DFT results

- InGaZnO4 in P2/m, Zn on Ga's site next to interstitial H, Ga and Zn ordered in rows, charge 0: DFT-r2SCAN (remark: such values missed their lab check, which had only other elements) defect-induced change in the 2p binding energy of one zinc atom 1.0 Å from the center of the defect (initial-state model, relative to the perfect crystal) 0.07 eV, initial-state Zn 2p core-level binding-energy shift relative to the perfect crystal, averaged over 2 atoms 2.8 Å from the defect center 0.14 eV, defect-induced change in the 3d binding energy of one indium atom 3.1 Å from the center of the defect (initial-state model, relative to the perfect crystal) 0.09 eV, initial-state Zn 2p core-level binding-energy shift relative to the perfect crystal, averaged over 2 atoms 3.8 Å from the defect center -0.12 eV, initial-state Zn 2p core-level binding-energy shift relative to the perfect crystal, averaged over 2 atoms 4.0 Å from the defect center -0.14 eV